{"compound": "TiTaIrPt", "space_group": "I-4m2", "method": "r²SCAN", "Ta–Ir nearest-neighbor distance [Å]": 2.78, "Ti–Ir nearest-neighbor distance [Å]": 2.78, "Ti–Pt nearest-neighbor distance [Å]": 2.78}
{"compound": "Pd7Ag3", "space_group": "C2/m", "method": "r²SCAN", "shortest Pd–Pd distance [Å]": 2.77, "Pd–Ag nearest-neighbor distance [Å]": 2.78}
{"compound": "SrRh3Cu2", "space_group": "P6/mmm", "method": "r²SCAN", "Rh–Cu nearest-neighbor distance [Å]": 2.56, "Sr–Cu nearest-neighbor distance [Å]": 3.07}
{"compound": "Li4Pt3O8", "space_group": "R-3m", "method": "r²SCAN", "Li–O nearest-neighbor distance [Å]": 1.91, "Pt–O nearest-neighbor distance [Å]": 2.01}
{"compound": "CoNi2", "space_group": "P-3m1", "method": "r²SCAN", "shortest Co–Co distance [Å]": 2.45, "shortest Ni–Ni distance [Å]": 2.45}
{"compound": "NaLiCeBr6", "space_group": "P-31c", "method": "r²SCAN+rVV10", "Li–Br nearest-neighbor distance [Å]": 2.73, "Ce–Br nearest-neighbor distance [Å]": 2.78, "Na–Br nearest-neighbor distance [Å]": 2.94}
{"compound": "Rb2NaLaBr6", "space_group": "P21/c", "method": "r²SCAN+rVV10", "Na–Br nearest-neighbor distance [Å]": 2.89, "La–Br nearest-neighbor distance [Å]": 2.92, "Rb–Br nearest-neighbor distance [Å]": 3.42}
{"compound": "Rb5KI6", "space_group": "C2/m", "method": "r²SCAN+rVV10", "K–I nearest-neighbor distance [Å]": 3.56, "Rb–I nearest-neighbor distance [Å]": 3.63}
{"compound": "CsNa(BF4)2", "space_group": "R-3", "method": "r²SCAN", "B–F nearest-neighbor distance [Å]": 1.40, "Na–F nearest-neighbor distance [Å]": 2.29, "Cs–F nearest-neighbor distance [Å]": 3.09}
{"compound": "CoGeIrO6", "space_group": "P-31c", "method": "r²SCAN+U", "Ge–O nearest-neighbor distance [Å]": 1.89, "Ir–O nearest-neighbor distance [Å]": 1.93, "Co–O nearest-neighbor distance [Å]": 2.11}
{"compound": "Cs2VI6", "space_group": "R-3m", "method": "r²SCAN+U+rVV10", "V–I nearest-neighbor distance [Å]": 2.77, "Cs–I nearest-neighbor distance [Å]": 4.00}
{"compound": "Cs2AgLuCl6", "space_group": "Fm-3m", "method": "r²SCAN+rVV10", "Lu–Cl nearest-neighbor distance [Å]": 2.57, "Ag–Cl nearest-neighbor distance [Å]": 2.70, "Cs–Cl nearest-neighbor distance [Å]": 3.72}
{"compound": "C9H6FeO8", "space_group": "P-1", "method": "r²SCAN+rVV10", "H–C nearest-neighbor distance [Å]": 1.09, "C–O nearest-neighbor distance [Å]": 1.14, "Fe–C nearest-neighbor distance [Å]": 1.80}
{"compound": "Rb2CdBr3Cl", "space_group": "Immm", "method": "r²SCAN+rVV10", "Cd–Cl nearest-neighbor distance [Å]": 2.61, "Cd–Br nearest-neighbor distance [Å]": 2.71, "Rb–Br nearest-neighbor distance [Å]": 3.37}
{"compound": "Hg2NbBr5", "space_group": "I4mm", "method": "r²SCAN+rVV10", "Nb–Br nearest-neighbor distance [Å]": 2.39, "shortest Hg–Hg distance [Å]": 2.91}
{"compound": "PdPt2B", "space_group": "Imma", "method": "r²SCAN", "Pd–B nearest-neighbor distance [Å]": 2.04, "Pt–B nearest-neighbor distance [Å]": 2.13}
{"compound": "Ba2Cu2PtO6", "space_group": "Cm", "method": "r²SCAN+U", "Cu–O nearest-neighbor distance [Å]": 1.83, "Pt–O nearest-neighbor distance [Å]": 2.00, "Ba–O nearest-neighbor distance [Å]": 2.68}
{"compound": "Rh4Cu", "space_group": "I4/m", "method": "r²SCAN", "Rh–Cu nearest-neighbor distance [Å]": 2.65, "shortest Rh–Rh distance [Å]": 2.65}
{"compound": "Pt3Al7", "space_group": "Im-3m", "method": "r²SCAN", "Pt–Al nearest-neighbor distance [Å]": 2.53}
{"compound": "RbLi2PuI6", "space_group": "R3", "method": "r²SCAN+rVV10", "Li–I nearest-neighbor distance [Å]": 2.96, "Pu–I nearest-neighbor distance [Å]": 3.10, "Rb–I nearest-neighbor distance [Å]": 3.47}
{"compound": "MgMn5Cr(PO4)6", "space_group": "P1", "method": "r²SCAN+U", "P–O nearest-neighbor distance [Å]": 1.50, "Mn–O nearest-neighbor distance [Å]": 1.84, "Cr–O nearest-neighbor distance [Å]": 1.91, "Mg–O nearest-neighbor distance [Å]": 2.03}
{"compound": "AcRuPN", "space_group": "P4/nmm", "method": "r²SCAN", "P–N nearest-neighbor distance [Å]": 1.72, "Ru–P nearest-neighbor distance [Å]": 2.34, "Ac–N nearest-neighbor distance [Å]": 2.62}
{"compound": "Ti4Mo2Al3", "space_group": "C2/m", "method": "r²SCAN", "Ti–Mo nearest-neighbor distance [Å]": 2.56, "Mo–Al nearest-neighbor distance [Å]": 2.73}
{"compound": "L12 Co3Pt", "method": "r²SCAN", "shortest Co–Co distance [Å]": 2.58, "Co–Pt nearest-neighbor distance [Å]": 2.58}
{"compound": "C10H22MgN4O16P4", "space_group": "P-1", "method": "r²SCAN+rVV10", "Mg–O nearest-neighbor distance [Å]": 2.02}
{"compound": "Tl2Zn2Si8O19", "space_group": "C2", "method": "r²SCAN", "Si–O nearest-neighbor distance [Å]": 1.59, "Zn–O nearest-neighbor distance [Å]": 1.90, "Tl–O nearest-neighbor distance [Å]": 2.88}
{"compound": "CsK2MnCl6", "space_group": "P21/c", "method": "r²SCAN+U+rVV10", "Mn–Cl nearest-neighbor distance [Å]": 2.32, "K–Cl nearest-neighbor distance [Å]": 3.05, "Cs–Cl nearest-neighbor distance [Å]": 3.31}
{"compound": "La5Ir3", "space_group": "P4/ncc", "method": "r²SCAN", "La–Ir nearest-neighbor distance [Å]": 2.90}
{"compound": "Y4NiCu3", "space_group": "Pmm2", "method": "r²SCAN", "shortest Cu–Cu distance [Å]": 2.63, "Ni–Cu nearest-neighbor distance [Å]": 2.64, "Y–Ni nearest-neighbor distance [Å]": 2.80, "Y–Cu nearest-neighbor distance [Å]": 2.82}
{"compound": "RaAg2GeSe4", "space_group": "I222", "method": "r²SCAN+rVV10", "Ge–Se nearest-neighbor distance [Å]": 2.36, "Ag–Se nearest-neighbor distance [Å]": 2.57, "Ra–Se nearest-neighbor distance [Å]": 3.43}
{"compound": "SrPd6As2", "space_group": "P4/mmm", "method": "r²SCAN", "Pd–As nearest-neighbor distance [Å]": 2.45, "shortest Pd–Pd distance [Å]": 2.77, "Sr–Pd nearest-neighbor distance [Å]": 3.34}
{"compound": "CaMg14Co", "space_group": "P-6m2", "method": "r²SCAN", "Mg–Co nearest-neighbor distance [Å]": 2.97, "shortest Mg–Mg distance [Å]": 3.02, "Ca–Mg nearest-neighbor distance [Å]": 3.21}